Computed values

## a-Al2O3 with OH (reconstructed) + 7.2 HCl nm⁻², recoil ejection of HCl from the surface, HCl with no covalent bonds to the surface and its Cl outermost, kicked as a whole along the outward normal with 0.3336 eV, 1.11 nm² cell, 0 K, single trajectory
r2SCAN molecular dynamics results
remark: may be off, as the trajectory didn't conserve energy well; a learned potential made the glass
magnetic moment within the HCl's atomic spheres (at 40.3 fs): 0.00 μB
magnetic moment within the HCl's atomic spheres (at 83.8 fs): 0.00 μB
magnetic moment within the HCl's atomic spheres (at 134.8 fs): 0.00 μB
magnetic moment within the HCl's atomic spheres (at 191.8 fs): 0.00 μB
magnetic moment within the HCl's atomic spheres (at 254.8 fs): 0.00 μB